Q: What does DFT (r2SCAN) give for an In atom (bonded to 6 O; 3.94 Å from the defect) at an O vacancy holding one H (charge +1; as H on metal; the missing O was bonded to 1 In, 2 Ga and 1 Zn; nearest metals Zn at 2.0 Å, Ga at 2.2 Å, In at 2.3 Å, Zn at 3.3 Å and Ga at 3.4 Å) in amorphous-phase InGaZnO4 (remark: such values missed their lab check, which had only other elements; a learned potential made the glass; includes a lasting rearrangement of the glass)?
A: The C_Q (e²qQ/h) of ¹¹⁵In is -187 MHz and the quadrupolar asymmetry parameter ηQ is 0.43.

Task: estimate the HSE06 on r²SCAN geometries result for an In atom (bonded to 6 O; 3.92 Å from the defect) at interstitial H (charge -1; as H on metal; nearest metals In at 1.8 Å, In at 2.1 Å, Ga at 2.9 Å, In at 3.6 Å and In at 3.7 Å) in amorphous InGaZnO_x (In/Ga/Zn molar ratio 10/1/1) (remark: such values missed their lab check, which had only other elements; a learned potential made the glass; usually not the lowest form at this charge).
Answer: C_Q (e²qQ/h) of ¹¹⁵In 183 MHz